O/Rh(1 ML)/Pd/Ir(111) (ε = +6%) | HSE06 (our DFT code) | O adsorption energy at 1/4 ML: -2.74 eV | O adsorption energy from 1/4 to 1/2 ML: -1.93 eV | change in work function at 1/4 ML: 0.33 eV
P hopping along O-Si⁴⁺-O at a Si(110)/SiO2 interface, model A (around 19: Si-O-Si 139° and 147°) at +4.4% strain | PET-MAD (a learned potential) | energy change in the hop: -1.16 eV | migration barrier: 0.497 eV
Sn impurity occupying Si site 1 in layer 2 of an amorphous Ti₀.₅₀(Si,Ge)0.50 contact to Si₀.₅Ge₀.₅ (3 Ge and 1 Si neighbors, wide sample 1) | HSE06 + SOC | segregation energy from the bulk: -0.0539 eV | shift of the electron barrier: -0.021 eV
O/Pt/Ir/Pt(111) at -1.5% strain | r2SCAN (our DFT code, four layers) | O adsorption energy at 1/4 ML: -0.964 eV | O adsorption energy from 1/4 to 1/2 ML: -0.474 eV
Si¹⁺–Si¹⁺–O migration pathway of S in Si(110)/SiO₂ interface model D (entry 17, r(Si–Si) = 2.40 Å, θ(Si–O–Si) = 128°) at ε = +4.0% | HSE06 (CP2K, on a learned potential's structure, mesh: 2) | energy change in the hop: 2.47 eV | migration barrier: 3.90 eV
O* on the Au(111)-supported Pt monolayer with -2% applied strain | the mean of r2SCAN and BEEF-vdW | O adsorption energy at 1/4 ML: -1.26 eV | O adsorption energy from 1/4 to 1/2 ML: -0.678 eV | O adsorption energy from 1/2 to 1 ML: 0.629 eV | change in work function at 1/4 ML: -0.11 eV | upright O vibration at 1/4 ML: 423 cm⁻¹ | energy of swapping the top two layers under oxygen: 0.39 eV/atom
As_Si impurity at film site 15 in wide sample 6 of the Si/a-Ti₀.₅₀Si₀.₅₀ interface (local coordination 7 Ti + 1 Si) | PET-MAD (a learned potential, unrelaxed) | segregation energy from the bulk: -0.53 eV
oxygen on W(110), after 1000 L of O2 at 350 K | the mean of r2SCAN and BEEF-vdW | adsorption energy of the last O atoms: -3.38 eV | mean O adsorption energy: -3.85 eV
a (21-30) grain boundary in Ru with C in hole 1 | r2SCAN (VASP, on a learned potential's structure, coarse mesh) | segregation energy per defect: -1.54 eV | boundary energy: 1.07 J/m²
C diffusion hop along (NH)_O–Si⁴⁺–O in Si(110)/SiO₂ interface model A at a strain of -2.0% (around site 14, ∠Si–O–Si = 131° and 157°) | PET-MAD (a learned potential) | formation energy relative to the atom in crystalline Si: 3.04 eV | energy change in the hop: 1.92 eV
reaction in which InI inserts into the bond between H₃Si and SnH₃ | MP2 (PySCF) | insertion barrier: 139.86 kJ/mol | reaction energy: -4.42 kJ/mol | singlet-triplet gap of the attacker: 302.70 kJ/mol
As for Ge in the film (site 5, with 3 Ti, 2 Ge and 1 Si as neighbours) at a contact of amorphous Ti0.33(Si,Ge)0.67 on Si0.5Ge0.5, sample 4 | HSE06 + SOC | segregation energy from the bulk: -1.31 eV | shift of the electron barrier: -0.0712 eV
Si migration along the Si¹⁺–O–Si³⁺ path at the Si(110)/SiO₂ interface under +3.2% strain (model C, across 29, ∠Si–O–Si = 144°) | PET-MAD (a learned potential) | formation energy relative to the atom in crystalline Si: 2.24 eV | migration barrier: 1.81 eV
B hopping along Si²⁺-O-Si⁴⁺ at a Si(001)/SiO2 interface, model A (across 21: Si-O-Si 148°) | PET-MAD (a learned potential) | energy change in the hop: 0.525 eV | migration barrier: 1.26 eV
O-decorated Ru (112̄3) grain boundary (interstitial sites 2 and 3 occupied) | PET-MAD (a learned potential) | segregation energy per defect: -1.78 eV | boundary energy: -0.436 J/m² | excess volume: 0.704 Å
sample 3 of the contact of amorphous Ti₀.₃₃Si₀.₆₇ on silicon with Si replaced by P at plane 3, site 1 (4 Si neighbours) | r²SCAN | volume added by the dopant: -2.24 Å³ | energy left once the dopant is taken out: 0.00054 eV | volume change left once the dopant is taken out, in size: 0.25 Å³
P_Ge at film site 5 of the a-Ti₀.₅₀(Si,Ge)0.50/Si₀.₅Ge₀.₅ contact (wide sample 10, neighbors: 3 Ti, 1 Ge, 1 Si) | PET-MAD (a learned potential, unrelaxed) | segregation energy from the bulk: -0.859 eV
Cu Σ13(510) GB with substitutional O at both the large-volume site and the small-volume site | LDA (CP2K, unrelaxed, basis: double-ζ polarised) | specific resistance: 0.9748 fΩ m²
As for Si in plane 2 (site 3, with 4 Si as neighbours) at a contact of amorphous Ni0.50Si0.50 on Si, sample 4 | a tunnelling model on r2SCAN (VASP, relaxed) | log10 of the contact resistivity in Ω cm²: -9.27
insertion reaction AlCl + H₃SiH₂Si–I → H₃SiH₂Si–AlCl–I | OrbMol (a learned potential, on PBE0 structures) | binding energy of the complex: 21.83 kJ/mol | insertion barrier: 49.94 kJ/mol | reaction energy: -129.40 kJ/mol
O hopping along O-Ge(for Si⁴⁺)-NH(for O) in amorphous SiO2, model E (around 31: Si-O-Si 120° and 120°) | PET-MAD (a learned potential) | energy change in the hop: -1.14 eV | migration barrier: 1.81 eV
Σ7 twist (111) grain boundary in Cu with S in hole 1 and S for its roomy atom | PET-MAD (a learned potential) | segregation energy per defect: 0.364 eV | boundary energy: 0.672 J/m² | excess volume: 1.10 Å
Σ5(210) grain boundary in iridium with hydrogen occupying interstice 2 and chlorine replacing the host atom at the spacious site | PET-MAD (a learned potential) | segregation energy per defect: -1.69 eV | excess volume: 3.16 Å
Ru grain boundary on (101̄2) with interstitial hole 1 occupied by S | PET-MAD (a learned potential) | segregation energy per defect: -0.597 eV | excess volume: 0.847 Å
H migration along the O-Si⁴⁺-O path in amorphous SiO₂ (model C, around site 60, Si-O-Si angles 131° and 129°) | PET-MAD (a learned potential) | energy change in the hop: -0.274 eV | migration barrier: 1.65 eV
O→O hop of C across Si⁴⁺ at the (001) Si/SiO₂ interface (model A, site 19, θ(Si–O–Si) = 144°, 155°) | PET-MAD (a learned potential) | formation energy relative to the atom in crystalline Si: 3.86 eV | energy change in the hop: 0.342 eV
S impurity occupying Si site 3 in layer 5 of an amorphous Ti₀.₅₀(Si,Ge)0.50 contact to Si₀.₅Ge₀.₅ (1 Ge and 3 Si neighbors, wide sample 3) | r2SCAN (VASP, unrelaxed) | segregation energy from the bulk: -0.695 eV | shift of the electron barrier: -0.628 eV
a Σ11(113) grain boundary in Rh with F for its roomy atom | PET-MAD (a learned potential) | segregation energy per defect: -1.43 eV | excess volume: 0.982 Å
Se for Si in plane 1 (site 2, with 2 Ti and 3 Si as neighbours) at a contact of amorphous Ti0.50Si0.50 on Si, sample 13 | r²SCAN | volume added by the dopant: 11.2 Å³ | energy left once the dopant is taken out: -0.00037 eV | volume change left once the dopant is taken out, in size: 0.32 Å³
the insertion of AlI into H3Si-SiH3 | OrbMol (a learned potential, on PBE0 structures) | insertion barrier: 137.82 kJ/mol | reaction energy: -56.15 kJ/mol | singlet-triplet gap of the attacker: 121.99 kJ/mol
atomic oxygen on a +3% strained Ti(0001) surface | PET-MAD (a learned potential, free layers: 1, layers: 3) | O adsorption energy at 1/4 ML: -7.30 eV | O adsorption energy from 1/4 to 1/2 ML: -7.20 eV | O adsorption energy from 1/2 to 1 ML: -6.39 eV | upright O vibration at 1/4 ML: 487 cm⁻¹
Sn for Si in plane 5 (site 1, with 4 Si as neighbours) at a contact of amorphous Ti0.50Si0.50 on Si, sample 1 | a tunnelling model on r2SCAN (VASP, relaxed) | log10 of the contact resistivity in Ω cm²: -9.34